DFT results

La6SnP2Se3 [C2/m, monoclinic] was studied in r²SCAN+rVV10, where its energy of formation equals -1.93 eV/atom. Within r²SCAN+rVV10, Sn6TeSe5 [C2/m] is found to have an interband ε2 (3 eV) of 19 and an interband ε2 (5 eV) of 3.8. Within DFT-r2SCAN, NiPdAu2 [P4/mmm, tetragonal] is found to have a nearest neighbours (Ni–Au) of 2.64 Å and a nearest neighbours (Pd–Au) of 2.82 Å. Within DFT-r2SCAN, Pd9Au2Sn [P4/mmm, tetragonal] is found to have a mean Bader basin volume (Pd) of 15.4 Å³, a mean Bader basin volume (Au) of 17.4 Å³ and a mean Bader basin volume (Sn) of 14.9 Å³.